Computed values

With r²SCAN+U, we obtain for spinel magnesium ferrite (210) an E_surf of 1.5 J/m2.
With r2SCAN meta-GGA, we obtain for Gd1 Lu1 O3 (10-14) [R3c, #161] an E_surf of 1.5 J/m2.